Calculated properties

LiNaSO4 (space group I-4) | MACE-MPA-0 (machine-learned potential) | formation energy: -2.01 eV/atom
AsAuCs2 (space group Cmcm) | HSE06 | formation energy: -0.54 eV/atom
C12H8N2Te4 (space group P-1) | r2SCAN+D3(BJ) | formation energy: 0.22 eV/atom
Zn3Cd5Se4Te4 (space group Cm) | LDA (remark: doubtful: it includes the strain energy of another functional's geometry) | formation energy: -0.41 eV/atom
CsRbCd2SbP (space group P-3m1) | PBEsol | formation energy: -0.31 eV/atom
Ba2GePbS8Sr2 (space group Pm) | MS1 (remark: doubtful: it includes the strain energy of another functional's geometry) | formation energy: -1.45 eV/atom
SSe5SnTi2 (space group P3m1) | HSE06 (remark: doubtful: it includes the strain energy of another functional's geometry) | formation energy: -0.97 eV/atom
As2Ga3P (space group C2/m), C2/m order with 50% unlike pairs | r2SCAN (remark: doubtful: it includes the strain energy of another functional's geometry) | formation energy: -0.04 eV/atom